[r2SCAN+rVV10] Ta2WPtSe8 in P-6m2: near-Fermi-level density of states (DOS, window half-width ≈ 0.4 eV) = 0.510 states/eV per atom